Calculated properties

Q: What does r2SCAN+rVV10 give for a single Pt adatom at a close-packed step on the Au(100) surface (remark: the adatom is metastable, as it's lower once it enters or rearranges the surface)?
A: The distance to the nearest Au atom (at the step's foot) is 2.63 Å, the Bader charge (at the step's foot) is -0.15 e and the magnitude of its Hirshfeld spin moment (at the step's foot) is 0.00 μB.